Task: estimate the r2SCAN+D3(BJ)-ATM result for RbCs3S2 (P-4m2) (under 0.5 GPa).
Answer: ε(0) 6.3

Q: What does r²SCAN give for HfCo2Ag (P4/mmm) (on the lattice of HfCo2Cu)?
A: The net magnetic moment μ is 0.22 Bohr magnetons per atom.

Task: estimate the PBEsol result for Al2PN (P4/mmm) (remark: doubtful: the cell and its end members may not have kept one structure).
Answer: mixing enthalpy with respect to Fm-3m AlN and Fm-3m AlP 608.4 meV atom⁻¹

Q: What does SevenNet-l3i5 (machine-learned potential) give for PdNi5 (R32)?
A: The heat of formation is 0.03 eV per atom.